Simulation summary

Ba₃IrO₆ [C2/m], biaxially strained by +1.2% in the (010) plane by HSE → theoretical band gap 1.67 eV